First-principles data

With a mean-field microkinetic model on r2SCAN+rVV10//rev-vdW-DF2 (worse than guessing on published processes), we obtain for thermal ALD of Mo on Mo(110) from MoHCp(CO)3, then chd (doses: 10 Pa for 2 s then 100 Pa for 10 s, with 5 s purges, chd: 1,3-cyclohexadiene) (remark: this model missed its lab check; the model has no sink for the precursor's carbon, so any that stays limits growth; no growth of Mo, with solid C favoured; that may be false, as this functional puts deposition too far uphill) a net per-cycle Mo growth at 100 °C of 0.00 atoms/nm², a net per-cycle Mo growth at 300 °C of 0.00 atoms/nm² and a net per-cycle Mo growth at 400 °C of 0.00 atoms/nm².